Computed values

- Li2LaNi (space group Cmcm): PET-OMat-S (machine-learned potential) (remark: doubtful: it relaxed to a cell whose proportions differ from the given one's by over 8%) formation energy -0.08 eV/atom
- Cr3Re4 (space group I4/mmm): optPBE-vdW (remark: doubtful: it includes the strain energy of another functional's geometry) formation energy 0.09 eV/atom
- Hf1 N2 Zr1 (space group R-3m, no. 166): vdW-DF2 (remark: doubtful: it includes the strain energy of another functional's geometry) formation energy -1.85 eV/atom
- S6 Si5 (space group C2/m, no. 12): r2SCAN-L (remark: doubtful: it includes the strain energy of another functional's geometry) formation energy -0.07 eV/atom
- Au1 Bi1 Cs3 Rb2 Sb1 (space group R3m, no. 160): MS0 formation energy -0.49 eV/atom
- Fe1 Nb6 Pd1 (space group Pm-3, no. 200): LDA formation energy -0.09 eV/atom
- As2 Ba3 Bi1 Na3 (space group P-62m, no. 189): HSE formation energy -0.97 eV/atom
- Cl6 Mg1 V1 (space group R-3, no. 148): r²SCAN formation energy -1.58 eV/atom
- Na2Mo2O7 (space group P-1): GGA-PBEsol formation energy -2.05 eV/atom [measured: Na2Mo2O7 (Cmce): formation enthalpy = -2245.1 kJ/mol (298 K)]
- FeZn6Ga6 (space group C2/m): GGA-PBEsol formation energy -0.01 eV/atom
- copper(II) sulfate (space group C2/c, no. 15): mBEEF formation energy -1.38 eV/atom [measured: CuSO4 (Pnma): formation enthalpy = -184 kcal/mol (298 K, anhydrous crystalline)]
- Ru1 Si1 Zr1 (space group P-62m, no. 189): LDA (remark: doubtful: it includes the strain energy of another functional's geometry) formation energy -0.96 eV/atom
- rocksalt gallium(III) arsenide (space group Fm-3m, no. 225): RPA@r2SCAN formation energy -0.04 eV/atom [measured: GaAs (F-43m): formation enthalpy = -71 kJ/mol (298 K)]
- HfTiNi (space group Pnma): HSE formation energy -0.32 eV/atom
- S3 Sb1 Sc4 (space group Pmm2, no. 25): r2SCAN-L (remark: doubtful: it includes the strain energy of another functional's geometry) formation energy -1.68 eV/atom
- Cs2 La2 Se3 Te1 (space group P3m1, no. 156): SevenNet-l3i5 (machine-learned potential) formation energy -1.74 eV/atom
- Fe2 Ge8 Ir1 Ni1 (space group Immm, no. 71): HSE (remark: doubtful: it includes the strain energy of another functional's geometry) formation energy 0.08 eV/atom
- Ag1 Ca2 Cu1 F2 S2 (space group P-4m2, no. 115): GGA-PBEsol formation energy -2.03 eV/atom
- Mo1 Re1 Se4 (space group P21/m, no. 11): r2SCAN+D3(BJ) formation energy -0.49 eV/atom
- Ba2VO3 (space group C2/m): AM05 (remark: doubtful: it includes the strain energy of another functional's geometry) formation energy -2.23 eV/atom
- Hf5Se4 (space group I4/m): r²SCAN formation energy -1.06 eV/atom
- Ge4 S3 Se4 Sn3 (space group R3m, no. 160): SCAN+rVV10 (remark: doubtful: it includes the strain energy of another functional's geometry) formation energy -0.27 eV/atom
- Hf2 Nb1 S10 Zr2 (space group P3m1, no. 156): HSE06+D3(BJ) (remark: doubtful: it includes the strain energy of another functional's geometry) formation energy -1.69 eV/atom
- niobium oxide dibromide (space group C2/m, no. 12): LDA (remark: doubtful: it includes the strain energy of another functional's geometry) formation energy -2.04 eV/atom
- Ge1 Rb2 Se4 Zn1 (space group P42/mcm, no. 132): GGA-PBEsol formation energy -0.67 eV/atom
- Mg2 O5 W1 (space group Cmcm, no. 63): WC (remark: doubtful: it includes the strain energy of another functional's geometry) formation energy -2.49 eV/atom
- Au2 Ca4 S1 (space group P21/m, no. 11): MACE-MPA-0 (machine-learned potential) formation energy -0.88 eV/atom
- iron(II) pyrophosphate (space group P21/c, no. 14): r²SCAN (remark: doubtful: it includes the strain energy of another functional's geometry) formation energy -2.10 eV/atom
- Nb1 Rh1 (space group Pmma, no. 51): r²SCAN formation energy -0.43 eV/atom
- S1 Se9 Ti1 V4 (space group P3m1, no. 156): r2SCAN+rVV10 (remark: doubtful) formation energy -0.97 eV/atom
- BeCu2GeTe4 (space group I-4): PET-OMAD-S+D3(BJ) (machine-learned potential) formation energy -0.04 eV/atom
- Co1 O6 Pb2 Pt1 (space group R-3, no. 148): GGA-PBEsol (remark: doubtful) formation energy -0.88 eV/atom